First-principles data

anti-CdI2-type tantalum hemicarbide, Na_Ta center, 1 in 18; BEEF-vdW; density of states within about 0.4 eV of the Fermi level 0.387 states/eV per atom
V6PdAl (Pm-3); r2SCAN+D3(BJ); density of states within about 0.4 eV of the Fermi level 1.249 states/eV per atom